Q: What does r²SCANh give for triclinic V<sub>2</sub>WO<sub>8</sub> (P1, No. 1) (P1 configuration, 30% heteroatomic pairs) (remark: doubtful: it includes the strain energy of another functional's geometry)?
A: The energy relative to the Cm order with 20% unlike pairs is 25.02 meV/atom.